Computed values

MoZnO₂Br₄ (space group C2) was studied in r2SCAN+D4, where its density equals 4.24 g/cm³ and its energy above competing phases equals 3 meV/atom. K2PdBr2F2 (space group Cmmm) was studied in DFT (r2SCAN), where its density equals 3.76 g/cm³ and its cohesive energy equals 3.30 eV/atom. Within r2SCAN+rVV10, YBi2O4I (space group P4/mmm) is found to have a density of 7.97 g/cm³, an energy above competing phases of -68 meV/atom and a cohesive energy of 4.94 eV/atom. Within DFT (r2SCAN), Mg₂B₃C (space group Pmm2) is found to have a density of 2.89 g/cm³, an energy above competing phases of 43 meV/atom, a cohesive energy of 5.08 eV/atom and a states at Fermi level of 0.08 per eV per atom. Li₂Si₃B₂O₁₀ (space group Fdd2) was studied in DFT (r2SCAN), where its density equals 2.72 g/cm³, its energy above competing phases equals 32 meV/atom and its cohesive energy equals 6.19 eV/atom. Sb₂Se₂S (space group P2₁/m) was studied in DFT-PBEsol, where its density equals 5.59 g/cm³. Within r2SCAN+rVV10, Cs3BiBr6 (space group C2/c) is found to have a density of 4.51 g/cm³, an energy above competing phases of 8 meV/atom and a cohesive energy of 3.00 eV/atom. CaAsN (space group Pnma) was studied in DFT (r2SCAN), where its density equals 4.18 g/cm³, its energy above competing phases equals 163 meV/atom and its cohesive energy equals 3.95 eV/atom. Within r2SCAN+rVV10, CdSn4Te5 (space group R-3m) is found to have a density of 6.59 g/cm³, a cohesive energy of 3.08 eV/atom and a states at Fermi level of 0.012 per eV per atom. AlLi₈N (space group P3m1) was studied in DFT (r2SCAN), where its density equals 0.90 g/cm³, its energy above competing phases equals 70 meV/atom, its cohesive energy equals 2.36 eV/atom and its states at Fermi level equals 0.37 per eV per atom. Within r2SCAN+rVV10, RhTe6Cl3 (space group R-3c) is found to have a density of 5.58 g/cm³, an energy above competing phases of -20 meV/atom and a cohesive energy of 2.97 eV/atom. CdAu₂RbCs (space group Imm2) was studied in DFT (r2SCAN), where its density equals 7.39 g/cm³, its energy above competing phases equals 53 meV/atom, its cohesive energy equals 2.12 eV/atom and its states at Fermi level equals 0.41 per eV per atom. Within r2SCAN+rVV10, Ti2O3 (space group Immm) is found to have a density of 4.58 g/cm³, an energy above competing phases of 25 meV/atom, a cohesive energy of 6.89 eV/atom and a states at Fermi level of 0.47 per eV per atom. When Ti2O3 (R-3c) is measured, the cohesive energy is 6.666 eV per atom. When Ti2O3 (hexagonal, R-3c) is measured, the density is 4.6 g/cm³ (theoretical density). BiAlO3 (space group P4mm) was studied in DFT-PBEsol, where its density equals 8.06 g/cm³. Experimentally, BiAlO3 (perovskite, R3c) has a density of 8.201 g/cm³ (from unit-cell volume). CuPd₂H₂ (space group I4/mmm) was studied in DFT (r2SCAN), where its density equals 9.83 g/cm³, its energy above competing phases equals 18 meV/atom and its states at Fermi level equals 0.18 per eV per atom. NiCa₂N₂ (space group I4/mmm) was studied in DFT (r2SCAN), where its density equals 3.62 g/cm³, its energy above competing phases equals -55 meV/atom and its cohesive energy equals 4.53 eV/atom. BiAuPd₂ (space group Fm3̄m) was studied in DFT (r2SCAN), where its density equals 14.10 g/cm³, its energy above competing phases equals 25 meV/atom, its cohesive energy equals 3.67 eV/atom and its states at Fermi level equals 0.33 per eV per atom. SrAgSb (space group P63/mmc) was studied in r2SCAN+rVV10, where its density equals 6.27 g/cm³, its energy above competing phases equals -96 meV/atom and its cohesive energy equals 3.51 eV/atom. PbSr₃ (space group I4̄2m) was studied in r2SCAN+rVV10, where its density equals 4.53 g/cm³ and its cohesive energy equals 2.69 eV/atom. Within DFT (r2SCAN), PbNa₆O₅ (space group I4mm) is found to have a density of 4.30 g/cm³, an energy above competing phases of -8 meV/atom and a cohesive energy of 3.39 eV/atom. Within r2SCAN+D4, AgCO2 (space group C2/m) is found to have a density of 5.33 g/cm³ and an energy above competing phases of 173 meV/atom. Within DFT (r2SCAN), β-tin-type InSb (space group I-4m2) is found to have a density of 7.12 g/cm³, an energy above competing phases of 212 meV/atom, a cohesive energy of 2.51 eV/atom and a states at Fermi level of 0.38 per eV per atom. Experiment gives InSb (F-43m) a cohesive energy of 523 kJ/mol. Experiment gives InSb (cubic, F-43m) a density of 5.78 g/cm³. Within r2SCAN+rVV10, Cd₂Sr₅Se₇ (space group C2/m) is found to have a density of 5.14 g/cm³, an energy above competing phases of 59 meV/atom and a cohesive energy of 4.09 eV/atom. W₂AlLiN₄ (space group P3̄m1) was studied in DFT (r2SCAN), where its density equals 10.25 g/cm³ and its cohesive energy equals 5.95 eV/atom.